Computed values

We ran RPBE on N substituting for O (next to 1 Ge, 1 Si and 1 Ti) in SnGeTiSiO8 (Imm2) (1 in 24) (remark: doubtful: it includes the strain energy of another functional's geometry) and found that its substitutional energy is 3.98 eV.

We ran LDA on a substitutional Sc impurity at the Zr site in C15 ZrMo₂ (No. 227) (1/8 substitution) (remark: doubtful: it includes the strain energy of another functional's geometry) and found that its substitutional energy is 0.32 eV.

We ran PBE on Mo substituting for Co in Cr3Co3Ir2 (P-6m2) (1 in 9) (remark: doubtful: it includes the strain energy of another functional's geometry) and found that its substitutional energy is 0.07 eV.

We ran PBEsol on a substitutional Ge impurity at the N site in Ca₂NCl (calcium nitride chloride) (No. 166) (1/7 substitution) and found that its substitutional energy is 3.68 eV.